{"formula": "MgZnBeO3", "sg": "P61", "xc": "r2SCAN meta-GGA", "net magnetic moment [μB/atom]": 0.0}
{"formula": "Ba3O12Os2Sc2Sr", "sg": "Pn-3m, #224", "xc": "r2SCAN meta-GGA", "net magnetic moment [μB/atom]": 0.0}
{"formula": "protoenstatite (MgO3Si)", "xc": "r2SCAN meta-GGA", "net magnetic moment [μB/atom]": 0.0}
{"formula": "Ga2Mg3Ni3Rh8", "sg": "Pm-3m, #221", "xc": "r2SCAN meta-GGA", "net magnetic moment [μB/atom]": 0.4}
{"formula": "Fe3O8Re", "sg": "P1, #1", "xc": "HSE06 hybrid DFT", "net magnetic moment [μB/atom]": 0.4}
{"formula": "Ca2PbSe3SnTe", "sg": "Pmmm, #47", "xc": "r²SCAN+rVV10", "net magnetic moment [μB/atom]": 0.0}
{"formula": "O5VZn3", "sg": "P2_1, #4", "xc": "r²SCAN+U", "remark": "the magnetic order is undecided", "net magnetic moment [μB/atom]": 0.0}
{"formula": "N4Y5", "sg": "I4/mmm, #139", "xc": "r2SCAN meta-GGA", "net magnetic moment [μB/atom]": 0.0}
{"formula": "CrMoO6Ti", "sg": "Cmmm, #65", "xc": "r²SCAN+U", "net magnetic moment [μB/atom]": 0.4}
{"formula": "BiIrO6Sc", "sg": "P-31c, #163", "xc": "r²SCAN+rVV10", "net magnetic moment [μB/atom]": 0.0}
{"formula": "F6NiTl2", "sg": "F-43m, #216", "xc": "r2SCAN meta-GGA", "net magnetic moment [μB/atom]": 0.0}
{"formula": "La2NbO4", "sg": "Cm, #8", "xc": "r2SCAN meta-GGA", "net magnetic moment [μB/atom]": 0.0}
{"formula": "In3N4Y", "sg": "Cmc2_1, #36", "xc": "r2SCAN meta-GGA", "net magnetic moment [μB/atom]": 0.0}
{"formula": "SrLa2MnO6", "sg": "P21/m", "xc": "HSE06 hybrid DFT", "net magnetic moment [μB/atom]": 0.0}
{"formula": "AgCu3O2P", "sg": "P-1, #2", "xc": "r²SCAN+rVV10", "net magnetic moment [μB/atom]": 0.0}
{"formula": "Al2MgO4", "sg": "R3m, #160", "xc": "r2SCAN meta-GGA", "net magnetic moment [μB/atom]": 0.0}